Formula & Space group & System & Theory & Remark & Result \\
\hline
ordered GeSe₀.₇₅S₀.₂₅ & P-1 & O_S, ordered phase of the alloy & DD-RSH-CAM & - & O–Ge nearest-neighbour bond length for charge 0 1.97 Å; off-center displacement of O (charge state 0) 0.53 Å \\
Si-Sn oxidation reaction of Si(OH)₃-SnH₃ (a molecular model of SiGeSn) with aqueous peroxyacetic acid & - & 3 further explicit waters, etchant at 1 mol/L, a second alternative to the lowest path found, multistep oxidation & PBE0-D3(BJ)/SMD//B3LYP-D4 & this method missed its lab check & largest free energy barrier at 25 °C measured from the reactants or any preceding minimum 74.0 kJ/mol \\
surface reaction SiHCl₃_ad → SiHCl₂_ad + Cl_ad on Si-terminated NbSi₂(10-12) in the presence of 16.3 coadsorbed F per nm² & - & cell cross-section 1.53 nm^2 & harmonic transition-state theory on r2SCAN+rVV10//rev-vdW-DF2 & the same calculation in rev-vdW-DF2 missed its lab check on clean surfaces' barriers; the layer has a lower arrangement that the search missed; the barrier may be too high, as the path starts above the reactants' lowest state; the surface itself rearranges; the layer rearranges into a higher form than its reference, and a lower one may exist; may include a further rebuilding of the surface & log10 of the unblocked reaction probability per gas-surface encounter at 300 °C (no blocking by the layer) -41.0 \\
hexagonal La₂O₃ & P-3m1 & Y_La–Va_O, charge +1, spin 1/2, on the O site with 6 La at a mean 2.73 Å, about Cs symmetry, nucleus: La with 7 O at 2.35 to 2.74 Å, 7.33 Å from the atom with the most spin & HSE06 & the isotropic part lacks core polarization & ¹³⁹La isotropic hyperfine coupling constant 11.4 MHz; lanthanum-139 axial hyperfine parameter b (with A∥ = a + 2b) 0.20 MHz \\
ordered Hf₀.₅Zr₀.₅O₂ & Cmmm & Pt_Zr & r2SCAN with HSE06 band edges & - & most positive stable charge state 2 e; lowest value of q among the stable charge states -4 e \\
diffusion of subsurface O toward the Si-terminated ZrSi₂(021) surface & - & axes c < a < b, 1.6 O atoms/nm², from its most stable site 2.58 to 5.16 Å deep to that up to 2.58 Å deep & rev-vdW-DF2 & not checked against measurements; not the effective barrier, as the route passes a lower minimum that would trap the atom & energy of the saddle point relative to the starting site, without zero-point energy 0.68 eV \\
HfSiO4 & I41/amd & Gd on Hf's site & DD-RSH-CAM & a lower state may be missing; a charge may not be stable; this method missed its lab check on levels & photoluminescence linewidth at 300 K for recombination of a conduction-band electron with the defect in charge state 0 0.82 eV \\
sinoite (Si₂N₂O) & - & C_N–N_O, charge +2, C1 symmetry, local vibrational mode: the 2nd highest of 2, mainly a stretch of Si-N, in a phonon gap & PBEsol at r2SCAN's lattice & its lab check passed, but had no case like this; may lie within the host's longitudinal optical band & harmonic vibrational frequency 786 cm^-1 \\
vapor-phase conversion of Ta(CH₃O)₅ and SiH₂Cl₂ into Ta(CH₃O)₄Cl and SiH₂ClOCH₃ by exchange of ligands & - & - & PBE0-D3(BJ)//ωB97X-D3(BJ) & not checked against measurements & enthalpy change of the reaction at 298 K -45.6 kJ/mol \\
NH₃-aided aqueous reaction of water with the SiGe model cluster GeH(SiH₃)(OH)-SiH₃ that breaks the Ge–Si bond & - & explicit solvation by 3 further H2O, 1 mol dm⁻³ etchant, direct mechanism involving no adduct, as an alternative to the lowest route found & ωB97M-V/C-PCM//B3LYP-D4 & this method missed its lab check; ωB97M-V's barriers for Ge and SiGe are far above those from measured etch rates & largest free energy barrier at 25 °C measured from the reactants or any preceding minimum 127.6 kJ/mol \\
H interstitial near SiO₂ on both polar faces of Al₀.₂₅Ga₀.₇₅N & - & 1.0 Å into a-SiO₂ from interface 1, where SiO₂ meets the metal-polar (0001) face of Al₀.₂₅Ga₀.₇₅N, +1 charge: 1 O neighbour(s), -1 charge: 1 Ga neighbour(s) & HSE06 & one site in one model; the H stays a proton, with its electrons on the stack's own atoms; this method missed its lab check & A_iso(69Ga) of the atom with the highest spin population, q = 0 3883.9 MHz \\
tantalum at the coincidence-lattice interface between the (001) faces of W and TiN & - & area per solute 0.80 nm², supercell with 8:9 surface cells, rotation angle 45°, in-plane strains in TiN of -0.2% and -0.2% & PBEsol & not checked against measurements; an idealized interface, with no sites tried inside the TiN & solute segregation energy to the lowest-energy site from a substitutional site in bulk W (negative if bound) -0.14 eV \\
wurtzite GaN & P63mc & Ge on Ga's site next to Mn on Ga's site, in its lowest form at each charge & r2SCAN & the pair may not be bound; not checked against measurements & relaxation volume in charge state +2 with the Fermi level at the valence band maximum 0.2 Å³; relaxation volume in charge state +2 with the Fermi level at the conduction band minimum 11.6 Å³; linear strain dependence of the formation energy under in-plane biaxial tension on (001), defect charge +2, Fermi level pinned at the valence band edge -99 meV/%; lowest slope of formation energy vs. tensile strain among defect orientations, uniaxial stress along [100], charge +2, Fermi level at the valence band maximum -72 meV/%; formation energy change per unit tensile strain under [100] uniaxial stress, highest value over orientations, q = +2, EF at the valence band maximum -3 meV/% \\
gas-phase dissociative electron attachment e⁻ + Ni(MeCp)F → NiF + MeCp⁻ & - & - & CCSD(T)//ωB97X-D3(BJ) & not checked against measurements & thermochemical threshold Eth(0 K) 2.33 eV \\
pair of C40-VSi₂(0001) leads joined through 7 × 10¹⁴ atoms cm⁻² of oxygen & - & stack given from the bottom upwards, close-packed rows aligned & r2SCAN + Landauer transport & this method missed its lab check on sharp joins of pure metals; an idealized interface; its magnetic state is unsure; a lower structure may exist & RA product 3.64 fΩ m²; ⟨R⟩, average electron reflection probability 59.1 %; conductance per area from the Landauer formula 0.1624 ×10¹⁵ S/m² \\
amorphous In-Ga-Zn-O (In:Ga:Zn = 1:3:6) & - & O atom (bonded to 2 Ga and 1 Zn; 2.82 Å from the defect) at interstitial H (charge -1; as a hydroxyl; nearest metals Zn at 2.3 Å, Zn at 2.5 Å, Ga at 2.6 Å, Ga at 2.6 Å and Zn at 2.7 Å) & HSE06 on r2SCAN geometries & such values missed their lab check; a learned potential made the glass; it may ionize in a larger cell; metals trap two of the electrons, and in HSE06 such forms are almost never as stable as charge +1; the sign means little, as η is near 1 & ¹⁷O NMR quadrupolar coupling parameter C_Q 5.34 MHz \\